Simulation summary

HISS predicts that tetragonal Ni₄MnPtFe₂ (P4/mmm, tetragonal) has a density of states within about 0.2 eV of the Fermi energy of 0.317 states/eV per atom, a spin polarisation near the Fermi level of -50.42 % and a largest on-site spin moment of 3.900 μB.
DFT (PBEsol) predicts that orthorhombic Cu₅Hg (Amm2, orthorhombic) has a formation energy per atom of 0.10 eV/atom.
HSE06 hybrid DFT gives tetragonal SnCdBeSiP₄ (I4̄, tetragonal) an a-axis lattice constant of 5.458 Å, a unit-cell edge length c of 11.08 Å, a ρ of 3.945 g cm⁻³ and a mean distance to the closest neighbouring atom of 2.311 Å.
r2SCAN meta-GGA predicts that monoclinic Zn₈HgBeSe₆Te₄ (C2, monoclinic) has a formation energy per atom of -0.65 eV/atom.
r2SCAN+rVV10 gives rhombohedral BiHf₂As (R3̄m, rhombohedral) a formation energy per atom of -0.63 eV/atom.
r2SCAN meta-GGA gives trigonal Cu₃Ag₄Co (P3m1, trigonal) ((101̄0) plane strained biaxially by -0.75%) a magnetic moment of 0.24 Bohr magnetons per atom.
DFT (PBEsol) gives Cr2TiZr2N5 (R3m) a density of states within about 0.2 eV of the Fermi energy of 0.325 states/eV per atom, a spin polarisation near the Fermi level of -16.46 % and a largest on-site spin moment of 1.822 μB.
r2SCAN+D3(BJ) gives monoclinic InCuBr₄ (C2/m, monoclinic) a volume per atom of 26.7 Å3/atom.
SOGGA11-X gives monoclinic AgLiSiSSe₂ (P2₁, monoclinic) a calculated electronic band gap of 4.80 eV.
HSE06 hybrid DFT predicts that triclinic Fe₂Si₈As₃P₅ (P1, triclinic) (P1 atomic arrangement with 42% mixed pairs) has a formation energy per atom of -0.15 eV/atom.
PET-OMat-S+D3(BJ) (machine-learned potential) gives monoclinic Cd₂PbSSe₂ (Cm, monoclinic) a wavenumber of the lowest-lying optical phonon at the Brillouin zone centre (negative if imaginary) of 23.77 cm-1.
SevenNet-0 (machine-learned potential) predicts that trigonal Pt₇Rh₂ (P3̄1m, trigonal) has a formation energy per atom of 0.00 eV/atom.